Calculated properties

Formula	Case	Theory	Remark	Result
alpha-cristobalite SiO2 (101) surface carrying 4.9 × 10¹⁴ single silanols/cm²	band of the torsion of OH bonded to Hf (one mode per cell) at the reacting site after the step Hf-O-H* + SiH3(NiPr2) → Hf-O-SiH3* + HNiPr2 (earlier: HfCl4 binds at O-H and loses Cl as HCl, then H2O replaces the grafted group's Cl with OH, releasing HCl (three times)), 1.6 nm² surface cell	rev-vdW-DF2	such values missed their lab check in r2SCAN+rVV10; the product may have lower forms; less sure, as it couples to atoms that were held	harmonic wavenumber 410 cm-1
otherwise H-covered Si(110)	band of the bend of SiH bonded to Ge and two Si (2 modes per cell) at the reacting site before the step SiH2Cl* → SiH* + HCl(g) (at two bonded surface atoms (Ge-SiH2Cl and Ge-H)), 1.3 nm² cell	DFT-PBEsol	-	harmonic wavenumber (intensity-weighted mean) 588 cm-1